When ScK2H5 (P4/mmm) is calculated with PET-OMat-S (machine-learned potential), the average volume per atom is 20 Å³ per atom.

When HgAg2SiS4 (Pmn21) (-3% (001) biaxial strain) is calculated with HSE, the average volume per atom is 22 Å³ per atom.